1. hexagonal BaNiO3(11-20) contacted by tetragonal Hf2Ge(211): r2SCAN+rVV10 with HSE06 band edges (remark: this method failed a lab check: a barrier's change between two metals on one substrate) ΦBn 0.43 eV, ΦBp 2.77 eV
2. Fm-3m ScSb(100) on P63/mmc InGaO3(11-20): r2SCAN+rVV10 with HSE06 band edges (remark: this method failed a lab check: a barrier's change between two metals on one substrate) ΦBn -0.20 eV, ΦBp 3.50 eV
3. Fd-3m LaRu2(111) on Pnma BaCl2(001): r2SCAN+rVV10 with HSE06 band edges (remark: this method failed a lab check: a barrier's change between two metals on one substrate) ΦBn 1.37 eV, ΦBp 4.88 eV
4. RuAl(110)/ML ZrS3 contact: r2SCAN+rVV10 with HSE06 band edges (remark: the sheet didn't stay whole; this method failed a lab check: a barrier's change between two contacts, against spectra) ΦBn 0.409 eV, ΦBp 1.615 eV